HSE06 predicts that Mn2Zn2N (P4/mmm) (on the lattice of Mn2Cu2N) has a density of states N(E) averaged over approximately EF ± 0.2 eV of 0.194 states/eV per atom, a DOS spin polarization near EF of 6.14 % and a largest single-site spin moment (m_max) of 3.953 μ_B. LDA gives HfMgTi2P2 (I4mm) (remark: doubtful: it includes the strain energy of another functional's geometry) a heat of formation of -0.89 eV atom⁻¹. r2SCAN gives TaNb6Co6 (R-3m) ((10-10) plane strained biaxially by -0.75%) a cell volume per atom of 14.0 Å3/atom. PBEsol predicts that GdCuSi (P63/mmc) (-4.5% biaxial strain in the (10-10) plane) has a density of states N(E) averaged over approximately EF ± 0.2 eV of 0.334 states/eV per atom, a DOS spin polarization near EF of 40.19 %, a largest single-site spin moment (m_max) of 6.814 μ_B, an energy difference ΔE with respect to the unstrained lattice of 50.17 meV/atom and an average in-plane stress (σxx + σyy)/2 (tensile > 0) of -10.18 GPa. mBJ+SOC gives dreyerite (BiVO4) a theoretical band gap of 2.84 eV. rMS-RPBEl gives CrRePt6 (P4/mmm) a theoretical band gap of 0.00 eV. r2SCAN gives ordered Cs0.5Na2.5As (Immm) a Debye temperature ΘD from the average sound velocity of 166.7 K. LDA gives Ti3AuIn2 (P4/mmm) ((001) plane strained biaxially by +1.5%) a theoretical band gap of 0.00 eV.